Calculated properties

With r²SCAN, we obtain for Ru5Ti6W [Immm] a N(EF) including spin-orbit coupling of 0.48 per eV per atom and a binding energy per atom relative to free atoms (SOC included) of 6.17 eV/atom.
Calculations on Co2Ni8Pt [C2/m] with r²SCAN yield an elastic stiffness constant C11 of 369 GPa, an elastic stiffness constant C12 of 184 GPa, an elastic stiffness constant C13 of 118 GPa, an elastic stiffness constant C22 of 296 GPa, an elastic stiffness constant C23 of 193 GPa and an elastic stiffness constant C33 of 364 GPa.
With r²SCAN, we obtain for CrTa4 [I4/m] a minimum Ta–Cr interatomic distance of 2.69 Å.
With r2SCAN+rVV10 shifted to the HSE06 gap, we obtain for AgAuCl4 (silver tetrachloroaurate) [C2/c] a RI (long-wavelength limit) of 2.18, a clamped-ion dielectric permittivity ε(∞) of 4.77, a real part of the complex refractive index at 589 nm of 2.46, a birefringence Δn at long wavelengths of 0.355, a double refraction for 589 nm light of 0.637 and a photon energy hν at the 1 per micron onset of direct absorption of 2.19 eV.